Calculated properties

Q: What does PBEsol with a finer k-mesh on r2SCAN+rVV10 geometries give for the Ag(001)/P4mm-PbZr₀.₅Ti₀.₅O₃(001)/Ag(001) junction in short circuit (17 cation planes thick, ending in PbO, ordered alloy, fcc Ag strained to fit the film, single domain) (remark: the same calculation in HSE06 missed its lab check; an interface reacted)?
A: The Φn (P pointing away from the interface) is 1.35 eV, the conduction-band offset from the electrode Fermi level (P toward the interface) is 1.00 eV, the Schottky barrier for holes ΦBp (P away from the contact) is 1.04 eV and the hole Schottky barrier height with polarization pointing toward the interface is 1.39 eV.

Task: estimate the r²SCAN result for one O atom captured by the Al monovacancy in cubic nickel monoaluminide (NiAl) (space group No. 221) (O coordinated by 4 Al and 1 Ni, one Ni displaced from its lattice site onto the Al sublattice).
Answer: d_min(O-Al) 1.95 Å, d_min(O-Ni) 1.96 Å and distance from O to the nearest ideal Ni lattice site (vacant) 1.19 Å

Q: What does r2SCAN+rVV10 give for wz-GaN:Ca,Sn with 16.7% Ca and 16.7% Sn as percentages of all cation sites (stress-free, Ga₃₂Ca₈Sn₈N₄₈ SQS supercell, one configuration) (remark: not checked against measurements)?
A: The clamped static relative permittivity perpendicular to the c axis is 11.08 and the clamped static relative permittivity along the c axis is 12.66.

Q: What does PBE0-D3(BJ)//ωB97X-D3(BJ) give for gaseous FeCpCl (name: chloro(cyclopentadienyl)iron) (remark: not checked against measurements; a ground state's spin is unsure)?
A: The adiabatic ionization energy is 8.32 eV.

Task: estimate the HSE06 on r2SCAN geometries result for an O atom (neighbours Zn at 1.96 Å (which has 4 O), In at 2.08 Å (5 O), In at 2.11 Å (5 O); 2.92 Å from the defect) at an O vacancy (charge +1; the missing O was bonded to 3 In; nearest metals In at 1.5 Å, In at 1.9 Å, In at 3.4 Å, Zn at 3.5 Å and In at 3.5 Å) in a-In-Zn-O (cation ratio In:Zn = 2:1) (remark: not checked against measurements; a learned potential made the glass; it may ionize in a larger cell; this form is never the stable one in HSE06).
Answer: ¹⁷O isotropic hyperfine coupling constant -22.1 MHz, principal value of A(¹⁷O) with the smallest magnitude -15.6 MHz, intermediate-magnitude principal value of the ¹⁷O hyperfine tensor -15.8 MHz and ¹⁷O hyperfine principal value (largest in magnitude) -34.8 MHz

Task: estimate the PBEsol ΔSCF on r2SCAN+rVV10 geometries result for an N atom (in C9H22N3, which has no bond to the surface; bonded to H and 2 C) of reacted N,N'-diisopropyl-N'',N''-dimethylguanidine (turned into C9H22N3 (with H from the slab, with no bond to the surface)) on α-cristobalite SiO₂(101) surface with 4.9 single silanol groups per nm² (surface coverage 0.61 nm⁻²) (remark: its lab check passed, but had no case like this; other products may be lower).
Answer: N 1s core-level binding energy (CLBE, from the surface's pre-adsorption vacuum level, aligned to one measured peak) 405.90 eV

Q: What does ωB97M-V//PBE0-D3(BJ) give for the gas-phase reaction InMe3(NH3) → InMe3 + NH3 (remark: this method missed its lab check)?
A: The bond dissociation enthalpy (BDE) at 298 K is 61.1 kJ mol⁻¹, the Gibbs energy change on reaction at 298 K and 1 bar is 23 kJ mol⁻¹, the Gibbs energy change on reaction at 500 K and 1 bar is -5 kJ mol⁻¹ and the Gibbs energy change on reaction at 700 K and 1 bar is -31 kJ mol⁻¹.

Task: estimate the ωB97M-V//r2SCAN+rVV10 result for the etch step *Zn + *OH + HF(g) → *Zn-F + H2O(g) (HF turning OH into H2O) on hydroxylated wurtzite ZnO(0001), with 5.6 bridging OH per nm² (cell area 1.08 nm²) (remark: not checked against measurements; a higher saddle may lie on the way; the polar slab has an unscreened field; the saddle covers only a later part of the step).
Answer: activation energy from the initial state 0.17 eV, energy of the transition state relative to the isolated reactants -1.16 eV and maximum energy climb along the path through desorption, from any state to a later one 0.91 eV

Q: What does rev-vdW-DF2 give for the step in which adsorbed C₂H₅ and adsorbed O react to give adsorbed CH₃CH and adsorbed OH on Ru(101̄5)?
A: The C-H separation at the saddle point for the dissociating bond is 1.39 Å, the forming H-O bond distance at the TS is 1.33 Å, the imaginary frequency of the transition state (magnitude, rigid slab) is 1439 cm^-1, the net QTAIM charge on the adsorbate in the transition state is -1.02 e and the ZPE difference between transition state and initial state is -0.14 eV.

Q: What does HISS give for N on O's site in amorphous In-Zn oxide (In:Zn = 1:3) (at an O site originally bonded to Zn at 1.93 Å, Zn at 1.96 Å, In at 2.17 Å, Zn at 2.19 Å) (remark: a learned potential made the glass; not checked against measurements, and a related check on crystals missed; one site in one model)?
A: The incorporation energy of ½N₂ into the O vacancy (initial charge 0, final charge -1, Fermi energy at the CBM, negative if exothermic) is -0.47 eV and the incorporation energy of ½N₂ into the O vacancy (initial charge +2, final charge -1, Fermi energy at the CBM, negative if exothermic) is -0.52 eV.

Task: estimate the ωB97X-D3(BJ) result for gaseous LuBr⁻ (doublet, anion of: lutetium monobromide) (remark: more diffuse functions might bind the anion more).
Answer: energy of zero-point vibrations 0.013 eV and ωe 207 cm^-1

Q: What does GGA-PBEsol give for cubic tungsten (W) (space group No. 229) (relaxed (112)[1̄1̄1] shear, constant hydrostatic P = 4 GPa, stress and strain measured from the pressurized state)?
A: The true shear stress at a shear strain of 19.2% is 18.7 GPa and the true shear stress at a shear strain of 21% is 18.0 GPa.

Q: What does r2SCAN-D4/SMD//B3LYP-D4 with no outer waters give for the aqueous conversion of [InF3(H2O)4] (pentagonal bipyramidal, singlet) to [InF3(H2O)3] (octahedral, singlet) (balancing H2O in the liquid state) (remark: not checked against measurements)?
A: The Gibbs energy change under standard-state conditions at 25 °C is -15.8 kJ mol⁻¹.

Task: estimate the ωB97M-V//ωB97X-D3(BJ) result for the unimolecular decomposition SeF₆⁻ → F + SeF₅⁻ in vacuum (remark: not checked against measurements; unsure, as CCSD(T) disagrees).
Answer: fragmentation energy at 0 K 1.78 eV

Q: What does r2SCAN + Landauer transport give for the Mo-terminated A15 Mo3Si(001) / 4 atomic planes of hcp Ru(0001) / Mo-terminated A15 Mo3Si(001) junction (listed from the bottom up, matched at 4:15:4 surface cells, strained by up to 1.4%, each crystal's close-packed rows turned from the last one's by 14° then 14°) (remark: this method missed its lab check on sharp joins of pure metals; an idealized interface)?
A: The area-specific resistance is 2.34 fΩ m², the mean probability of electron backscattering at the interface is 65.4 % and the Landauer G/A is 0.2790 ×10¹⁵ S/m².

Task: estimate the r2SCAN with semicore states result for an O atom (bonded to 1 In, 1 Ga and 2 Zn at 1.87 to 2.20 Å) in a-InGaZnO₄ (cooling rate 3 K/ps) (quenched structure 7, no defects) (remark: such values missed their lab check; a learned potential made the glass).
Answer: NQCC C_Q for ¹⁷O -2.88 MHz

Task: estimate the HSE06 on r2SCAN+rVV10 geometries result for tetragonal (P42/nmc) Hf₀.₅Zr₀.₅O₂ doped with 6.25 at.% Ce (cation basis) (in-plane lattice fixed to the polar phase's (111) plane at 0% biaxial strain, most stable orientation of this phase, one Hf₁₅Zr₁₅Ce₂O₆₄ special quasirandom structure) (remark: not checked against measurements).
Answer: ΔE_HOMO relative to the polar Pca2_1 film, aligned at the anions -0.20 eV and CBM position referenced to the CBM of the polar Pca21 film, using anion alignment 0.09 eV

Task: estimate the HSE result for Pb-doped tetragonal (P42/nmc) HfO₂ with Pb on 3.12% of cation sites and compensating vacancies on 1.56% of O sites (stress-free, Hf₃₁PbO₆₃ SQS supercell, one configuration) (remark: not checked against measurements; the tetragonal cell is distorted, and is tetragonal only on average).
Answer: shortest cell edge in the pseudocubic setting 5.091 Å, second-longest pseudocubic lattice parameter 5.100 Å and longest pseudocubic lattice parameter 5.170 Å

Task: estimate the HSE result for Inᵢ diffusion in m-zirconium dioxide (path: the lowest for long-range travel within one plane, charge +3) (remark: a rival form or path lies close; not checked against measurements).
Answer: migration volume ΔVm = ∂Em/∂P 10.2 Å³, strain derivative of the migration barrier for biaxial strain in the (001) plane (tensile positive) -59 meV/% and slope of the hopping barrier versus tensile strain for uniaxial loading along [100] -52 meV/%

Q: What does r²SCAN give for an In atom (bonded to 4 O; 3.92 Å from the defect) at interstitial H (charge -1; as a hydroxyl; nearest metals Ga at 2.4 Å, In at 2.5 Å, Ga at 3.0 Å, In at 3.3 Å and Ga at 3.3 Å) in amorphous In-Ga-Zn oxide (In:Ga:Zn = 1:2:1) (remark: such values missed their lab check, which had only other elements; a learned potential made the glass; metals trap two of the electrons, and in HSE06 such forms are almost never as stable as charge +1; includes a lasting rearrangement of the glass)?
A: The C_Q(¹¹⁵In) is -256 MHz and the quadrupole asymmetry parameter η is 0.83.

Task: estimate the B3LYP-D4/C-PCM result for the second intermediate in the aqueous cleavage of the Si-O bond of Si(OH)-O at a corner of the prism Si6O9, on the edge between its two triangles, whose other corners bear H (a cluster model of SiO2) by water (3 further explicit waters, in pure water, associative path; at this point: adduct).
Answer: distance between the central Si and the leaving O 1.689 Å

Task: estimate the r2SCAN+rVV10 result for polar orthorhombic (Pca21) Hf0.5Zr0.5O2 with Gd on 6.25% of the cation sites and compensating vacancies on 1.56% of the O sites ((111) film at -3% biaxial strain, one quasi-random Hf15Zr15Gd2O63 cell).
Answer: effective coordination number of gadolinium 6.4, d_mean(Gd), bond length 2.273 Å, effective coordination number of hafnium 6.7, d_mean(Hf), bond length 2.109 Å, effective coordination number of zirconium 6.6 and d_mean(Zr), bond length 2.120 Å

Task: estimate the r2SCAN+rVV10 result for the etch step *Ga + *NH2 + HBr(g) → *Ga-Br + NH3(g) (HBr turning NH2 into NH3) on NH₂- and H-covered (101̄0) face of GaN (one NH₂ on each topmost gallium, one H on each topmost nitrogen) (in-plane cell area of 0.99 nm²).
Answer: Ga-Br distance in the product between the atoms that were meant to bond 3.90 Å

Q: What does harmonic transition-state theory on rev-vdW-DF2 give for the reaction CuCl* + Al* → AlCl* + Cu* on Al-terminated θ-CuAl2(001) (remark: this method missed its lab check on barriers; the saddle is only one stage's, and another may be higher; DFT didn't follow the whole path)?
A: The log10 of the forward rate constant in site⁻¹ s⁻¹ at 200 °C and unit coverages is 6.9, the log10 of the forward rate constant in site⁻¹ s⁻¹ at 300 °C and unit coverages is 7.9 and the log10 of the forward rate constant in site⁻¹ s⁻¹ at 400 °C and unit coverages is 8.7.